Calculated properties

Formula, Symmetry, Case, Functional, Remark, Electron effective mass m* [mₑ]
BiPTa2O4Te4, Cm, -, LAK, -, 0.36
Cl4Zr, No. 13, -, PBE+D3(BJ), doubtful, 3.06
S2W, No. 194, "ε_[1-100] = +1.5%, uniaxial", GLLB-SC, doubtful, 0.55
AlAs2Ga, No. 8, "ε_[100] = +0.8%, uniaxial", PBEsol, -, 0.07
calcite-type GaBO3, R-3c, -1.5% uniaxial strain along [1-100], PBEsol, -, 0.59
Mo4S5Se3, No. 8, -, r2SCAN+rVV10, doubtful, 0.65
InO7ScSi2, No. 5, external pressure of 12 GPa, PBEsol, -, 0.53
vacancy-ordered double perovskite Cl6Cs2Ti, -, external pressure of 4 GPa, r²SCAN, -, 2.21
Ga5AlP6, P3m1, -, r2SCAN+D3(BJ), -, 0.33
BaSr3F8, R-3m, -, WC, -, 0.50
BiKO6Zr2, No. 121, -, r2SCAN+rVV10, -, 0.48
Ge3N8Si3, No. 6, biaxially strained by +2% in the (010) plane, PBE+D3, -, 0.40
Al4InSb5, No. 160, with the lattice vectors of InGa4Sb5, PBEsol, doubtful, 0.30
GeHf2PdPtSi, No. 25, -, PBE, -, 0.72
C2ClSc3, No. 164, -, PBEsol, -, 0.31
Br12CdCs4Pb3, No. 229, "+2.4% biaxial strain parallel to (001), zero out-of-plane strain", PBEsol, -, 0.29
BaCaHf2O6, No. 38, -, PBEsol, -, 0.62
O6Pb2TiZr, No. 38, biaxially strained by +2.25% in the (001) plane, PBE, doubtful, 0.30
IK3S, No. 146, -, PBE+D3(BJ), -, 0.36
Pb2AsNbO6, Pmm2, -, mBJ, -, 1.66
MgNa2Se2, No. 72, "ε_[001] = -1.2%, uniaxial", LDA, -, 0.20
Al3GaIn2P6, No. 115, biaxially strained by -2% in the (110) plane, r²SCAN, doubtful, 0.35
Al3LuO6, No. 146, -, mBJ, -, 0.44
Al3BGa2N6, No. 156, -, r²SCAN, -, 0.34